| Formula | Symmetry | System | Functional | Remark | Isotropic ⁷³Ge hyperfine coupling a [MHz] | Axial ⁷³Ge hyperfine coupling b (A∥ = a + 2b) [MHz] |
|---|---|---|---|---|---|---|
| zinc-blende SiGe | F-43m | P on Ge's site next to a vacancy of Si, an ordered alloy, charge 0, spin 1/2, about Cs symmetry, nucleus: Ge with 4 Si at 2.40 to 2.41 Å, 3.99 Å from the atom with the most spin, mean of 2 alike | DD-PBE0 on HSE06 geometries | the isotropic part lacks core polarization | -9.97 | -2.16 |